Computed values

We ran r2SCAN+rVV10 on the ligand transfer F* + CF3COOH → CF3COO* + HF, which hands CF3COO to a top La atom (originally bonded to 9 F) on (0001) LaF3 surface (1.33 nm² supercell) (remark: the saddle covers only part of the step; the saddle may be that of another motion) and found that its qTS(La) of the reacting atom (Bader) is 2.39 e, its qTS(F) of the reacting atom (Bader) is -0.76 e and its qTS(H) of the reacting atom (Bader) is 0.73 e.